Simulation summary

Compound, Space group, Case, Theory, Remark, Result, experiment
TaSi2, P3112, "Au substituting for Ta, 1 in 9", SevenNet-0 (machine-learned potential), -, substitutional energy 2.86 eV, -
CrPd5Te, P4/mmm, "Te-site I, 1 in 4", DFT-PBEsol, not the ground state, "near-Fermi-level density of states (DOS, window half-width ≈ 0.4 eV) 0.893 states/eV per atom; near-EF spin polarization 55.61 %; net spin magnetization integrated over the cell 14.56 Bohr magnetons; maximum spin magnetic moment on a single atom 3.187 Bohr magnetons", -
fluorite-type purple gold, -, "Au-site Cd, 1 in 8", WC, doubtful: it includes the strain energy of another functional's geometry, substitutional energy 2.03 eV, -
La2AgAu3Sn4, P-4m2, "neutral missing Sn atom (site 1 of 3), 30-atom cell, from the pure elements", N12, doubtful: it includes the strain energy of another functional's geometry, defect formation enthalpy ΔHf 1.37 eV, -
KH3Cu2P2O8F2, C2/m, "neutral H vacancy (2-fold site), 36-atom cell", DFT-HSE06, doubtful, theoretical largest Eg near the Fermi energy 3.206 eV, -
TaNb2MoW12, Fmmm, -, DFT-r2SCAN, -, density 17.09 g cm⁻³; ⟨dNN⟩ 2.742 Å; a 6.370 Å; lattice constant b 9.042 Å; unit cell dimension c 18.01 Å; mean interatomic distance between molybdenum and its 8 nearest neighbouring atoms 2.761 Å, -
Fe2Pt2PdNi, Cm, -, DFT-r2SCAN, -, "near-Fermi-level density of states (DOS, window half-width ≈ 0.2 eV) 0.612 states/eV per atom; near-EF spin polarization -62.35 %; maximum spin magnetic moment on a single atom 3.449 Bohr magnetons", -
ScGe, -, "(001) film, about 10 Å thick, with Lu for the outermost Sc", DFT-PBEsol, -, theoretical electronic band gap 0.00 eV, -
perovskite manganese(II) titanate, -, "(001) face, 10.2 Å film", DFT-r2SCAN, not the ground state, ⟨dNN⟩ 1.922 Å; film thickness (nucleus to nucleus) 9.410 Å; separation of the closest pair of atoms 1.792 Å, -
Ca2Pt3CuGa4, P-4m2, "Ca-site Sc, 1 in 8", DFT-r2SCAN, -, substitutional energy 0.35 eV, -
arsenic tritelluride (As2Te3), P-1, "Te-site Br (6-fold site), 1 in 21", r²SCAN+D3(BJ), -, theoretical largest Eg near the Fermi energy 0.351 eV; theoretical gap between the highest occupied and lowest unoccupied levels 0.000 eV, undoped As2Te3 (C2/m): band gap 1.0 eV (298 K)
La2Rh5B4, Fmmm, -, DFT-HSE06, -, theoretical electronic band gap 0.00 eV, -